Q: What does DFT-r2SCAN give for the Σ3 (111)[11̄0] symmetric tilt grain boundary in CsCl-type NiAl with interstitial N (most stable site, one solute atom per 0.57 nm²)?
A: The nearest Ni neighbor distance of the N solute is 1.90 Å, the nearest Al neighbor distance of the N solute is 1.99 Å, the atoms-in-molecules (AIM) charge of the N solute atom is -2.19 e and the Voronoi atomic volume of segregated N is 8.2 Å^3.